{"compound": "Nb1 Ta1 W1", "space_group": "Fmm2", "method": "r²SCAN", "bulk modulus [GPa]": 223}
{"compound": "Ba2 F10 Zn3", "space_group": "C2/m", "method": "r2SCAN+rVV10", "modulus of elasticity in shear [GPa]": 32, "E-modulus [GPa]": 85}
{"compound": "ZnGaAlS4", "space_group": "I-4", "method": "G₀W₀@r2SCAN (with r2SCAN's spin-orbit coupling added)", "calculated lowest direct G₀W₀ quasiparticle gap including SOC [eV]": 4.55, "calculated ΔE_g (direct minus fundamental, SOC-corrected G0W0) [eV]": 0.00}
{"compound": "Zn4BeS5", "space_group": "I-4m2", "method": "HSE", "calculated bandgap energy [eV]": 3.7}
{"compound": "Pd5 Sr1(30-31) slab", "space_group": "P6/mmm", "method": "r2SCAN+rVV10", "surface energy per unit area [J/m2]": 1.6}
{"compound": "Ca1 Ce2 N4 Th1", "space_group": "I4/mmm", "method": "r²SCAN", "modulus of elasticity in shear [GPa]": 75, "E-modulus [GPa]": 187}
{"compound": "Cu1 Ru1 Y1", "space_group": "Imma", "method": "r²SCAN", "calculated bandgap energy [eV]": 0.0}
{"compound": "Y4Al2O", "space_group": "I4/mmm", "method": "r²SCAN", "average volume per atom [Å^3/atom]": 24}
{"compound": "Ba6ZrO8", "space_group": "Fm-3m", "method": "Boltzmann equation in r2SCAN", "mean relative spectral width of the phonon modes at 600 K from Boltzmann transport theory at the r²SCAN level [%]": 14.42}
{"compound": "Lu1 Mo1 O4(130) slab", "space_group": "C2/c", "method": "r²SCAN", "surface energy per unit area [J/m2]": 1.1}
{"compound": "F6 K2 Mo1 Na1", "space_group": "Fm-3m", "method": "r2SCAN+U", "calculated min. direct gap [eV]": 4.51}
{"compound": "Ge1 V5", "space_group": "Cmmm", "method": "r²SCAN", "bandwidth of hyperbolic dispersion [eV]": 0.00, "chroma in the L*a*b* color space": 3, "CIELAB lightness": 77, "a* (+ red, − green)": 2, "b*": -1, "minimum plasma frequency over polarization directions [eV]": 2.60}